Simulation summary

Crystal & Space group & System & Functional & Result \\
\hline
Mg$_{3}$PAs & #25 & +1.5% biaxial strain in the (010) plane & SevenNet-l3i5 (machine-learned potential) & V/N 23.7 Å³ per atom \\
LuInGa$_{2}$O$_{6}$ & #164 & on the lattice of ScInGa2O6 & DFT (PBEsol) & electron effective mass 0.28 m_0 \\
SnSi5 & P-6m2 & - & DFT (r2SCAN) & ΔE$_{f}$ 0.12 eV/atom \\
TaNb3P4 & Pm & -0.5% uniaxial strain along [001] & DFT (PBE) & d$_{max}$ from Ta to its first coordination shell 2.647 Å; average lateral strain 0.182 % \\
ReO3-type scandium fluoride & - & - & DFT (r2SCAN) & calculated energy band gap 6.97 eV \\
VTaO4 & Cmmm & +2.4% uniaxial strain along [001] & DFT (PBE) & net magnetic moment μ 0.33 Bohr magnetons per atom \\
ScCu$_{2}$InO$_{4}$ & #10 & -3% uniaxial strain along [100] & DFT (PBEsol) & a-axis lattice constant 5.494 Å; lattice parameter b 3.284 Å; length of lattice vector c 6.027 Å; crystallographic density D$_{x}$ 5.604 g/cm^3; average nearest-neighbor distance 1.900 Å; min. O–1NN distance 1.818 Å \\
Cd$_{2}$MnZnTe$_{4}$ & #8 & +2% uniaxial strain along [100] & DFT (PBEsol) & a-axis lattice constant 15.08 Å; lattice parameter b 4.457 Å; length of lattice vector c 7.696 Å; crystallographic density D$_{x}$ 5.587 g/cm^3; average nearest-neighbor distance 2.700 Å; min. Mn–1NN distance 2.685 Å \\